Computed values

With revTPSS, we obtain for TiGe2O6 (space group C2/c, monoclinic) a volume of 13.0 Å³/atom.